Simulation summary

PBE predicts that Co2S3 in R-3c has an enthalpy of formation of -0.43 eV/atom. Experiment gives Co2S3 (phase not stated) a formation enthalpy of -51 kcal/mol, or -0.442 eV/atom (298 K).
r2SCAN+U+rVV10 predicts that LiNiO$_2$ (lithium nickel oxide) in C2 has a volume per atom of 8.2 Å^3/atom.
r2SCAN gives Cu$_3$K$_2$F$_{11}$ in Immm a theoretical density of 3.70 g/cc and an E$_{coh}$ of 3.45 eV/atom.
r2SCAN+U predicts that RhNiMg$_2$O$_6$ in R3 has a volume per atom of 10.0 Å^3/atom.
r2SCAN predicts that PdMn$_2$Sr$_2$Sb$_4$ in P4mm has a volume per atom of 26.2 Å^3/atom.
rev-vdW-DF2 predicts that LuTe$_3$ (lutetium tritelluride) in Cmcm has an enthalpy of formation of -0.81 eV/atom.
r2SCAN+rVV10 gives RePdCl$_6$ in R$\bar{3}$ a largest site-resolved magnetic moment of 1.40 μ_B and a magnetization of 0.00 T.
HSE06 predicts that AlNaTe$_2$ in I4/mcm has a calculated energy band gap of 2.07 eV.
r2SCAN predicts that Co$_2$PaSi$_2$ in I4/mmm has a volume per atom of 14.5 Å^3/atom.
HSE06 gives Ba2BiO3I in P21/m a calculated minimum vertical gap between the valence and conduction bands of 4.48 eV.
HSE06 gives FeVO2(OH)2 in Fdd2 a calculated minimum vertical gap between the valence and conduction bands of 2.46 eV and a theoretical density of 4.38 g/cc.
HSE06 predicts that PtBa$_6$I$_{10}$ in P$\bar{1}$ has a calculated energy band gap of 2.92 eV.